DFT results

rev-vdW-DF2 run on F in-diffusion saddle point for the Si termination of NiSi2(111), weakest-bound F_ads of 5 per cell (9.8 atoms nm⁻²), between its minimum-energy sites on the surface and in the first 2.58 Å below, coadsorbates staying on the surface (remark: the saddle leads to a state with another adatom moved) finished: height of F above the clean surface's top atoms = -0.20 Å, distance from F to the nearest Si = 1.74 Å, distance from F to the nearest other F of the layer = 2.52 Å, Bader charge of F = -0.87 e
rev-vdW-DF2 run on the transition state for diffusion of F into the Cu(100) surface, 1.7 F atoms/nm², between its most stable site on the surface and that 2.15 to 4.3 Å deep (remark: the saddle leads to a state with a displaced host atom) finished: height of F above the clean surface's top atoms = -2.69 Å, distance from F to the nearest Cu = 1.98 Å, Bader charge of F = -0.76 e
rev-vdW-DF2 run on interstitial F atom beneath the tetragonal MoSi2(112) surface with Si termination, least tightly bound of 8 adsorbed F per cell (9.7 per nm²), incorporated at its most favorable site 2.15 to 4.3 Å into the slab, with the others kept on the surface (remark: a whole plane shifted sideways, so it may depend on the slab's size) finished: height of F above the clean surface's top atoms = -3.06 Å, distance from F to the nearest Si = 1.79 Å, distance from F to the nearest Mo = 2.14 Å, distance from F to the nearest other F of the layer = 4.15 Å, Bader charge of F = -0.92 e
rev-vdW-DF2 run on F in-diffusion saddle point for the Si termination of ZrSi2(021), axes c < a < b, the most weakly bound atom of an adsorbed layer of 9.8 F atoms/nm² (6 per cell), with the others left on the surface, between its most stable site on the surface and that up to 2.58 Å deep (remark: a whole plane shifted sideways, so it may depend on the slab's size; the saddle leads to a state with another adatom moved) finished: height of F above the clean surface's top atoms = -0.67 Å, distance from F to the nearest Si = 1.76 Å, distance from F to the nearest Zr = 2.13 Å, distance from F to the nearest other F of the layer = 3.30 Å, Bader charge of F = -0.92 e
rev-vdW-DF2 run on the transition state for diffusion of F into the Co/Si-terminated CoSi2(110) surface, the most weakly bound atom of an adsorbed layer of 4.9 F atoms/nm² (4 per cell), with the others left on the surface, between its most stable site up to 2.15 Å deep and that 2.15 to 4.3 Å deep finished: height of F above the clean surface's top atoms = -2.54 Å, distance from F to the nearest Si = 1.83 Å, distance from F to the nearest Co = 2.09 Å, distance from F to the nearest other F of the layer = 4.41 Å, Bader charge of F = -0.97 e
rev-vdW-DF2 run on subsurface interstitial F under the N-terminated ε-TaN(10-11) surface, the most weakly bound atom of an adsorbed layer of 4.8 F atoms/nm² (4 per cell), with the others left on the surface, most stable site 2.15 to 4.3 Å deep finished: height of F above the clean surface's top atoms = -3.90 Å, distance from F to the nearest Ta = 2.08 Å, distance from F to the nearest N = 2.35 Å, distance from F to the nearest other F of the layer = 5.24 Å, Bader charge of F = -0.76 e